DFT results

LiScF$_4$(010) (space group Pbcn) by DFT (r2SCAN) -> specific surface energy 0.42 J m-2
CuAlSnS4 (space group Imma), (110) surface by DFT (r2SCAN) -> specific surface energy 0.50 J m-2
antiperovskite Co$_3$CuN(100) by DFT (r2SCAN) -> specific surface energy 2.02 J m-2
ZnAl$_2$GeN$_4$(110) (space group I-42m) by DFT (r2SCAN) -> specific surface energy 2.26 J m-2
TiCo$_6$Ge$_6$(20-21) (space group P6/mmm) by DFT (r2SCAN) -> specific surface energy 1.58 J m-2
Er4AgAl12 (space group Im-3m), (111) surface by DFT (r2SCAN) -> specific surface energy 1.24 J m-2
NaAlPH (space group P3m1), (0001) surface by DFT (r2SCAN) (remark: may be polar) -> specific surface energy 1.18 J m-2
RhAl$_2$(110) (space group Fd-3m) by DFT (r2SCAN) -> specific surface energy 1.80 J m-2